compound; symmetry; theory; result
Al₂MgSr₂; No. 71; DFT-r2SCAN; "4d-projected local density of states at the Fermi level per eV per strontium atom 0.62; 3p-projected local density of states at the Fermi level per eV per aluminum atom 0.53"
Mg2Pd2Sn; P4/mbm; DFT-r2SCAN; "interband contribution to ε2 at 3 eV 7.8; interband contribution to ε2 at 5 eV 5.1"